Calculated properties

[PBEsol (partly with r2SCAN force constants) + T-matrix and Boltzmann transport] 4H-SiC, beryllium substitutional on carbon, 4H structure, beryllium shifted off the quasicubic carbon site to an interstitial-like position next to the vacancy, 1×10²⁰ defects per cm³ in the +4 charge state, ignoring scattering by free carriers (remark: the same calculation in r2SCAN missed its lab check on dopants that give free carriers; the defect's scattering is probably a little low; from a small supercell, whose images affect the defect strongly): mode-averaged phonon-defect scattering rate at ν = 2 THz = 0.35 ns⁻¹, mode-averaged phonon-defect scattering rate at ν = 3 THz = 2.7 ns⁻¹, mode-averaged phonon-defect scattering rate at ν = 4 THz = 61 ns⁻¹, mode-averaged phonon-defect scattering rate at ν = 6 THz = 200 ns⁻¹, mode-averaged phonon-defect scattering rate at ν = 8 THz = 120 ns⁻¹, mode-averaged phonon-defect scattering rate at ν = 12 THz = 160 ns⁻¹
[optB88-vdW on rev-vdW-DF2 geometries] bare rutile TiO2(110), ordered monolayer of the thiol C18H38S (R-SH → RS* + H*, R = octadecyl, H* on a surface anion) (remark: this kind of calculation missed its lab check; sensitive to the slab's thickness; at one density or more, not every molecule is bonded to the surface; at one density or more, protons moved, so the layer isn't quite the equation's product): packing density with the lowest energy per molecule among 2.61, 3.49 and 5.23 = 3.49 molecules/nm²
[rev-vdW-DF2] H adatom on Rh(111) already carrying 6.0 N atoms/nm², supercell area of 1.01 nm² (remark: the layer rearranges into a lower form than its reference): nearest-neighbour H_ads–Rh_surf distance = 1.81 angstrom
[transition-state theory on rev-vdW-DF2//r2SCAN+rVV10] W (110), bare, MoCl5 adsorbed on a full inhibitor layer of (dimethylamino)dimethyl(octyl)silane (bound by SiMe2(nOct)(NMe2) → SiC11H26N* + CH3*; 1.3 per nm²), surface cell area 1.48 nm² (remark: not checked against measurements; the inhibitors move aside, over an unknown barrier; with estimated vibrations): activation energy for molecular desorption from the Arrhenius equation at 400 °C = 5.30 eV, log10 of the molecular desorption rate constant in s⁻¹ at 250 °C = -32.4, log10 of the molecular desorption rate constant in s⁻¹ at 400 °C = -21.0, log10 of the molecular desorption rate constant in s⁻¹ at 550 °C = -13.8
[HSE06 ΔSCF on r2SCAN+rVV10 geometries] (101) surface of α-cristobalite SiO2 with a single-silanol density of 4.9 nm⁻², O atom (in CH4GaO; bonded to H and Ga; accepting an H bond from O) of the adsorbed product of the step O-GaMe2* + H2O → O-GaMe(OH)* + CH4 (earlier: GaMe3 binds at O-H and loses Me as CH4), surface coverage 0.61 nm⁻² (remark: not checked against measurements; the product may have lower forms): O 1s CLS relative to O coordinated to 2 H in an isolated H2O molecule = -2.23 eV
[LAK on r2SCAN geometries] amorphous InGaZnO4 (cooled at 270 K/ps), O atom (bonded to 2 In and 1 Ga; 3.20 Å from the defect) at interstitial H (charge +1; as a hydroxyl; nearest metals Ga at 2.4 Å, Ga at 2.6 Å, In at 2.7 Å, In at 2.8 Å and Ga at 2.9 Å) (remark: such values missed their lab check; a learned potential made the glass; the sign means little, as η is near 1): ¹⁷O quadrupolar coupling constant C_Q = -4.15 MHz
[r²SCAN] corundum (Al2O3), indium substitutional on aluminum, charge 0, atom: Al with 6 O at 1.86 to 1.96 Å, 3.7 Å from the defect: ground-state Bader charge of Al = 2.51 e, Bader charge difference Δq of Al (defective minus pristine crystal) = 0.00 e
[r2SCAN ΔSCF on r2SCAN+rVV10 geometries] Ru(0001), with a quarter layer of O in hcp hollows (2×2), Cl atom (bonded to Si; one of 2 alike) of intact adsorbed Si(nPr)Cl3, coverage 0.99 per nm² (remark: not checked against measurements; at best metastable, as a reacted form is lower; the hole is probably overscreened in this small cell; a charge-transfer final state, so the main line may lie higher): core-level Cl 2p3/2 binding-energy shift (relative to Cl bonded to Si in gaseous Si(nPr)Cl3, after adding the adsorbate-free surface's work function) = -0.52 eV, final-state (screening) part of the Cl 2p3/2 shift (relative to Cl bonded to Si in gaseous Si(nPr)Cl3, after adding the adsorbate-free surface's work function) = -1.35 eV